DFT results

Calculations on hexagonal ordered FeS₀.₅Se₀.₅ (space group P6̄m2, hexagonal) with GGA-PBE yield a lowest optical phonon at the zone centre (negative if imaginary) of 112.2 cm⁻¹.

With GGA-PBE, we obtain for wurtzite indium(III) antimonide (under biaxial strain of +0.5% in the (112̄0) plane) a lowest optical phonon at the zone centre (negative if imaginary) of 30.04 cm⁻¹.

Calculations on hexagonal TiO₂ (titania) (space group P6₂22, hexagonal) with GGA-PBE (remark: doubtful) yield a lowest optical phonon at the zone centre (negative if imaginary) of 11.25 cm⁻¹.

Calculations on tetragonal Ba₂ScTaO₆ (space group P4/mmm, tetragonal) with GGA-PBEsol yield a lowest optical phonon at the zone centre (negative if imaginary) of -46.54 cm⁻¹.

With PET-OMat-S (machine-learned potential), we obtain for tetragonal Mn₂PtPd₅ (space group P4/mmm, tetragonal) a lowest optical phonon at the zone centre (negative if imaginary) of 96.46 cm⁻¹.

With GGA-PBE, we obtain for trigonal ordered Hg₀.₂₅Zn₀.₇₅S (space group P3m1, trigonal) (under biaxial strain of +1.5% in the (0001) plane) a lowest optical phonon at the zone centre (negative if imaginary) of 31.83 cm⁻¹.

With rigid-ion Morse (force field), we obtain for rhombohedral ordered Mg₀.₅Zn₀.₅SnO₃ (space group R3, rhombohedral) a lowest optical phonon at the zone centre (negative if imaginary) of 142.6 cm⁻¹.

Calculations on BaCdBiF (space group P4/nmm) (-2% uniaxial strain along [001]) with PET-MAD-S 1.6 (machine-learned potential) yield a lowest optical phonon at the zone centre (negative if imaginary) of 31.33 cm⁻¹.

Calculations on rhombohedral ordered NaCl₀.₅Br₀.₅ (space group R3̄m, rhombohedral) (+2% biaxial strain parallel to (101̄0), zero out-of-plane strain) with GGA-PBE yield a lowest optical phonon at the zone centre (negative if imaginary) of 74.79 cm⁻¹, a mean electronic relative permittivity of 2.631 and a long-wavelength refractive index (mean over directions) of 1.622.

Calculations on trigonal CV₂ (space group P3̄m1, trigonal) (under biaxial strain of +0.75% in the (0001) plane) with MACE-MPA-0 (machine-learned potential) yield a lowest optical phonon at the zone centre (negative if imaginary) of 192.4 cm⁻¹.

With Stillinger-Weber (force field), we obtain for tetragonal Cd₂HgS₃ (space group I4̄m2, tetragonal) (under biaxial strain of +2% in the (001) plane) a lowest optical phonon at the zone centre (negative if imaginary) of 81.16 cm⁻¹.

With MACE-MPA-0 (machine-learned potential), we obtain for hcp In (space group P63/mmc) a lowest optical phonon at the zone centre (negative if imaginary) of 18.83 cm⁻¹.

Calculations on CdPbS2 (space group Pmmn) (on the lattice of MgPbS2) with GGA-PBEsol yield a lowest optical phonon at the zone centre (negative if imaginary) of 29.14 cm⁻¹.

Calculations on tetragonal In₅AlP₆ (space group P4̄m2, tetragonal) with PET-OMAD-S (machine-learned potential) yield a lowest optical phonon at the zone centre (negative if imaginary) of 48.07 cm⁻¹.

Calculations on C14 SrMg2 (space group P63/mmc) (on the lattice of BaMg2) with DFT-LDA yield a lowest optical phonon at the zone centre (negative if imaginary) of 58.93 cm⁻¹.

Calculations on trigonal Sn₃N₄ (tin(IV) nitride) (space group P31c, trigonal) with PET-OMAD-S (machine-learned potential) yield a lowest optical phonon at the zone centre (negative if imaginary) of 62.19 cm⁻¹.